| crystal | space group | theory | density of states within about 0.2 eV of the Fermi level [states/eV per atom] |
|---|---|---|---|
| AuSn2 | C2/c | OFR2 | 0.415 |